{"compound": "Hf(NMe2)4 adsorbed on 4H-SiC(0001), with one OH on each top Si atom", "system": "coverage 1.02 per nm², reacted: HfC8H25N4 (with H from the surface, on O)", "method": "ωB97M-V//r²SCAN+rVV10", "remark": "not checked against measurements; an idealized termination; other products may be lower", "reaction energy for chemisorption from the gas, with reaction at the surface (negative = exothermic) [eV]": -1.79}
{"compound": "NbNi3", "space_group": "Pmmn", "system": "r2SCAN structure, axes a < c < b", "method": "PBEsol + Boltzmann transport with a constant relaxation time", "remark": "the same calculation in r2SCAN missed its lab check on Hall coefficients for a constant mean free path; a component's sign depends on the scattering that is assumed; so anisotropic that a polycrystal's value can lie far from the mean", "weak-field ordinary Hall coefficient at 295 K with the magnetic field along the a axis [×10⁻¹⁰ m³/C]": 7.38, "ordinary Hall coefficient R_0 at 295 K in a weak field parallel to b (negative for electron-like carriers) [×10⁻¹⁰ m³/C]": 5.29, "low-field ordinary Hall coefficient R_H at 295 K for B ∥ c [×10⁻¹⁰ m³/C]": 2.44, "ordinary ⟨R_H⟩ (295 K, B → 0, orientation average) [×10⁻¹⁰ m³/C]": 5.03}
{"compound": "gaseous TiEt", "system": "name: ethyltitanium", "method": "ωB97M-V//ωB97X-D3(BJ)", "remark": "the doublet is spin-contaminated, so the true gap may differ much", "electronic energy difference E(doublet) − E(quartet) [eV]": 0.18}
{"compound": "gas-phase dissociation WCl5(SMe2)⁻ → WCl5⁻ + Me2S", "method": "ωB97M-V//ωB97X-D3(BJ)", "remark": "not checked against measurements; far from the other functionals", "reaction energy for dissociation at 0 K [eV]": 0.82}
{"compound": "clean (100)-oriented TiN surface", "system": "tricarbonyl(1,3-cyclohexadiene)ruthenium adsorbed on a full inhibitor layer of acetylacetone (enol) (bound by Hacac → C5H7O2* + ½ H2; 3.4 per nm²), less one molecule per cell,, 1.78 nm² cell", "method": "optB88-vdW//r²SCAN+rVV10", "remark": "not checked against measurements; its electronic state is in doubt", "molecular adsorption energy (negative if bound) [eV]": -0.57}
{"compound": "hydroxylated monoclinic HfO₂(1̄11) surface (2.3 terminal OH/nm², 2.3 bridging OH/nm²)", "system": "Cl atom (bonded to Al, and to Hf of the surface) of intact adsorbed AlMe2Cl, coverage 0.76 per nm²", "method": "r²SCAN ΔSCF on r²SCAN+rVV10 geometries", "remark": "its lab check passed, but had no case like this", "Cl 2p3/2 core-level binding energy (CLBE, from the surface's pre-adsorption vacuum level, aligned to one measured peak) [eV]": 203.76}
{"compound": "in-layer tungsten interstitial in freestanding single-layer 2H-WSe₂ biaxially compressed by 2%", "method": "hybrid DFT (HSE06)", "remark": "the same atoms are lower as another defect; not checked against measurements", "binding energy of the free neutral atom to the sheet (positive if bound) [eV]": 0.80}
{"compound": "hydrogenated amorphous silicon carbonitride (SiCN:H) with 21% H (modelled as Si46N32C26H28)", "system": "reaction Si-C + NH3 → Si-NH2 + H-C of one molecule with one Si-C bond, at one 1.91 Å bond picked for a low product, with the attacked Si bonded to 2 N and 2 C, and the leaving C to 1 H and 3 Si at angles of 84°, 114° and 122° to the bond", "method": "r²SCAN on r²SCAN+rVV10 geometries", "remark": "the same calculation in r2SCAN+rVV10 missed its lab check on reaction energies; the glass is a bond-switching model; this glass's gap and easiest reactions may be those of defects", "product-state energy with the free molecule plus empty glass as the zero of energy (negative = more stable) [eV]": -0.80}
{"compound": "orthorhombic hafnium disilicide (HfSi₂)", "space_group": "Cmcm", "system": "0.2 at.% excess Si", "method": "RPBE + dilute-defect thermodynamics", "remark": "the same calculation in r2SCAN missed its lab check on diffusion in compounds", "effective activation energy of Si vacancy diffusion along the c axis at 300 °C (formation + migration) [eV]": 1.17, "Q_eff ∥ c (300 °C, Hf antisite-vacancy pair, formation + migration) [eV]": 5.88, "Q_eff (Si interstitial, ∥ c, 300 °C), formation plus migration [eV]": 3.72}
{"compound": "Al(C₂H₅)₂Cl on Al/Ir-terminated IrAl(110)", "method": "RPBE//rev-vdW-DF2", "remark": "the same calculation in rev-vdW-DF2 missed its lab check", "adsorption energy ΔE_ads (exothermic negative) [eV]": -0.77, "reaction energy to form it from solid aluminum and gaseous CH₄, HCl and H₂ [eV]": 1.37}
{"compound": "2H-MoS2 (P63/mmc) with As on 1% of the S sites (3.7×10²⁰ cm⁻³)", "system": "bulk layered crystal, periodic array of neutral dopants, at the undoped r2SCAN+rVV10 lattice, no spin-orbit coupling", "method": "LAK on r²SCAN+rVV10 geometries", "remark": "not checked against measurements", "depth of the Fermi level below the VBM [eV]": 0.227, "conduction band edge energy measured from the Fermi level [eV]": 1.277}
{"compound": "conversion of RhCl(PF₃)₂* + SiCl₃* to Rh(PF₃)₂* + SiCl₄* on the Si-terminated (011) slab of RhSi in the MnP structure (unit cell with b < a < c)", "method": "harmonic transition-state theory on RPBE//rev-vdW-DF2", "remark": "further bonds break past the saddle", "log₁₀(k_1/s⁻¹), forward step, per site with θ = 1 for each adsorbed reactant, T = 200 °C": -0.3, "log₁₀(k_1/s⁻¹), forward step, per site with θ = 1 for each adsorbed reactant, T = 300 °C": 2.0, "log₁₀(k_1/s⁻¹), forward step, per site with θ = 1 for each adsorbed reactant, T = 400 °C": 3.7, "log10 of the site-normalized backward rate constant in s⁻¹ at unit coverages, 300 °C": 6.5}